DFT results

Task: estimate the r2SCAN+rVV10 with HSE06 band edges result for the graphite/ML Sb$_2$Te$_3$ contact (remark: this method failed a lab check: a barrier's change between two contacts, against spectra).
Answer: n-type Schottky barrier 0.202 eV and p-type Schottky barrier 0.532 eV

Q: What does r2SCAN+rVV10 with HSE06 band edges give for I4/mmm TiAl3(001) on R-3m CuGaO2(01-12) (remark: this method failed a lab check: a barrier's change between two metals on one substrate)?
A: The n-type Schottky barrier is 1.19 eV and the p-type Schottky barrier is 1.25 eV.

Task: estimate the r2SCAN+rVV10 result for Fm-3m Pt(111) on Pm-3m Ti3AlN(111).
Answer: W$_{sep}$ 6.11 J/m², closest atomic contact across the interface 2.38 Å and contact potential 1.22 eV

Q: What does r2SCAN+rVV10 give for HfB$_2$(11-20)/SiO$_2$(110) (I-42d)?
A: The closest atomic contact across the interface is 1.49 Å.

Task: estimate the HSE06 + SOC result for InAs/In0.4375Ga0.5625As on InP(001).
Answer: conduction-band edge of In$_{0.4375}$Ga$_{0.5625}$As above that of InAs 0.181 eV, valence-band edge of InAs above that of In$_{0.4375}$Ga$_{0.5625}$As 0.128 eV, calculated E$_g$(InAs) 0.319 eV and calculated E$_g$(In$_{0.4375}$Ga$_{0.5625}$As) 0.627 eV

Task: estimate the a dielectric-dependent hybrid + SOC result for a Sr$_{0.5}$Ba$_{0.5}$TiO$_3$/KTaO$_3$ heterostructure on a (001) KTaO$_3$ substrate.
Answer: valence-band edge of Sr0.5Ba0.5TiO3 above that of KTaO3 0.425 eV, calculated E$_g$(Sr0.5Ba0.5TiO3) 3.22 eV and calculated E$_g$(KTaO$_3$) 3.77 eV

Q: What does r2SCAN meta-GGA give for IrSi on SiGe(110)?
A: The interfacial energy per unit area (γ$_{int}$) is 1.14 J/m².

Task: estimate the r2SCAN+rVV10 with HSE06 band edges result for K(110) on top of rhombohedral LaAlO$_3$(11-20) (remark: this method failed a lab check: a barrier's change between two metals on one substrate).
Answer: n-type Schottky barrier 0.494 eV and p-type Schottky barrier 4.75 eV